Simulation summary

Cu2Co3O8 (P-1, No. 2) was studied in r²SCAN+U, where its E_f equals -0.84 eV atom⁻¹.
Li3Pd4Sb (I4/mmm, No. 139) was studied in DFT (r2SCAN), where its ħω_p equals 5.19 eV, its RMS Fermi velocity equals 7.41 ×10⁵ m/s, its resistivity–mean free path product (ρλ) equals 14.5 ×10⁻¹⁶ Ω m², its minimum unscreened plasma frequency equals 4.93 eV, its ħω_p (max) equals 5.32 eV and its product of resistivity and electron mean free path along the most favourable axis equals 13.1 ×10⁻¹⁶ Ω m².
Ti4TaRu (C2/m) was studied in DFT (r2SCAN), where its per-atom electron population of the occupied Ti(3d) states equals 2.9, its Ti 3d-band center vs. EF (occupied states) equals -1.54 eV, its per-atom electron population of the occupied Ta(5d) states equals 4.1, its Ta 5d-band center vs. EF (occupied states) equals -1.90 eV, its per-atom electron population of the occupied Ru(4d) states equals 7.4 and its Ru 4d-band center vs. EF (occupied states) equals -2.92 eV.
Within r²SCAN+U, MnPO4 (manganese(III) phosphate) (C2/c, No. 15) is found to have a conduction-band density-of-states effective mass of 3.0 m_e, an effective density of states in the conduction band at 300 K of 1.3e+20 per cm³, a separation between the lowest conduction band and the next one of the same spin of 0.00 eV, an effective hole mass of 15 m_e, a density of states effective mass of holes of 17 m_e and an effective DOS Nv (T = 300 K) of 1.8e+21 per cm³.
V4Mn3Co (Pmmm, No. 47) was studied in DFT (r2SCAN), where its interband ε2 at 0.5 eV equals 53, its interband ε2 at 0.75 eV equals 39, its interband ε2 at 1 eV equals 38, its interband ε2 at 1.25 eV equals 34, its interband ε2 at 1.5 eV equals 30 and its interband ε2 at 2 eV equals 22.
Fr3Cu2Cl8 (C2/m) was studied in r²SCAN+rVV10, where its magnitude of ms(Cu) with SOC equals 0.69 μB and its magnitude of ms(Cl) with SOC equals 0.13 μB.
Within r²SCAN+rVV10, RbTlPdCl4 (Pmmm) is found to have an electron effective mass m* of 1.10 m_e.
Ti2MnFe3 (P6_3/mmc, No. 194) was studied in DFT (r2SCAN), where its CIELAB lightness L* equals 82, its a* value equals 1, its CIELAB b* (+ yellow, − blue) equals 5 and its C*ab equals 6.
ScHf3Fe8 (R3m) was studied in DFT (r2SCAN), where its first-neighbor distance r(Fe–Fe) equals 2.48 Å, its nearest-neighbour Hf–Fe distance equals 2.90 Å and its nearest-neighbour Sc–Fe distance equals 2.91 Å.
MgPt3Ga3 (R-3, No. 148) was studied in DFT (r2SCAN), where its PDOS(EF) of platinum 5d orbitals per eV per atom of Pt equals 0.17, its PDOS(EF) of gallium 4s orbitals per eV per atom of Ga equals 0.047 and its PDOS(EF) of gallium 4p orbitals per eV per atom of Ga equals 0.28.
Within r²SCAN+U, Na2PbNiO4 (P2/m, No. 10) is found to have an E(VB) − E(VB−1) in the spin channel of the valence-band maximum of 0.25 eV.
FeCo3 (I4/mmm) was studied in DFT (r2SCAN), where its interband ε2 at 0.5 eV equals 36, its interband ε2 at 0.75 eV equals 27, its interband ε2 at 1 eV equals 29, its interband ε2 at 1.25 eV equals 26, its interband ε2 at 1.5 eV equals 23 and its interband ε2 at 2 eV equals 22.
Within r²SCAN+U, Mn2FeF8 (I-42m, No. 121) is found to have an E_f of -2.71 eV atom⁻¹.
Within DFT (r2SCAN), Y2MgPt4Si3 (P-4m2, No. 115) is found to have a stiffness matrix element C11 of 213 GPa, a stiffness matrix element C12 of 86.9 GPa, a stiffness matrix element C13 of 132 GPa, a stiffness matrix element C33 of 205 GPa, a stiffness matrix element C44 of 58.3 GPa and a stiffness matrix element C66 of 17.1 GPa.
La2MgCoSn (P4/mmm, No. 123) was studied in DFT (r2SCAN), where its Vzz(La) equals 19.9 ×10²¹ V/m², its electric field gradient asymmetry η at the lanthanum nucleus equals 0.62, its magnitude of the La quadrupole coupling constant equals 98.9 MHz, its highest-frequency La NQR line equals 20.3 MHz, its Vzz(Mg) equals -4.14 ×10²¹ V/m² and its electric field gradient asymmetry η at the magnesium nucleus equals 0.00.
Within DFT (r2SCAN), MgZrAu2 (P4/mmm, No. 123) is found to have an average atomic basin volume of magnesium from Bader analysis of 5.8 Å3, an average atomic basin volume of zirconium from Bader analysis of 14.6 Å3 and an average atomic basin volume of gold from Bader analysis of 27.1 Å3.